Computed values

crystal, space group, functional, atomic volume [A^3/atom]
TaCrC2, R-3m, DFT (PBEsol), 9.7